With rev-vdW-DF2//r2SCAN+rVV10, we obtain for the reaction Ga* + SiBr4(g) → [1 Si in Ga's place, with 1 Br adsorbed]* + GaBr3(g) at a top Ga atom (originally bonded to 3 O) on adsorbate-free β-Ga2O3(010) (lateral cell area of 1.37 nm²) (remark: not checked against measurements; the surface is metastable, as it has a lower form) a reaction energy ΔE of the surface conversion of -3.76 eV. Calculations on a substitutional Pt impurity at a lattice site 0.7 Å beneath the (10-10) surface of Ru with rev-vdW-DF2 yield a Pt height above the topmost atoms of the clean surface of -0.57 angstrom, a displacement Δr of Pt from its nominal lattice site of 0.11 angstrom, a shortest Pt–Ru distance of 2.65 angstrom, a Bader charge on Pt of -0.51 e and a maximum displacement of the host atoms of 0.06 angstrom.